formula & system & theory & remark & Cu 2p3/2 binding energy (referenced to the Fermi level, calibrated to one measured line) [eV] & ΔBE(Cu 2p3/2) vs. the substrate peak [eV] & Cu 2p3/2 initial-state shift vs. the substrate line [eV] & relaxation contribution to the Cu 2p3/2 chemical shift with respect to the substrate peak [eV] \\
\hline
bare Cu(111) & surface Cu atom (bonded to 9 Cu, and to O of the adsorbate; level with the adsorbate-free surface's top heavy atom; one of 5 alike) beside reacted H2O2 (split into 2 × OH (on Cu)), coverage 1.14 per nm² & r2SCAN ΔSCF on r2SCAN+rVV10 geometries & other products may be lower & 932.40 & -0.40 & -0.42 & 0.02 \\